r2SCAN meta-GGA predicts that pseudobrookite magnesium dititanate (shear strain of +1.8% between the [010] and [100] directions) has a directional harmonic mean hole mass ⟨1/m_h*⟩⁻¹ of 1.078 m_e, an energy difference ΔE with respect to the unstrained lattice of 0.618 meV/atom and a shear stress τ of 0.996 GPa.

revTPSS predicts that ScCuS2 (R-3m) has a directional harmonic mean hole mass ⟨1/m_h*⟩⁻¹ of 0.499 m_e.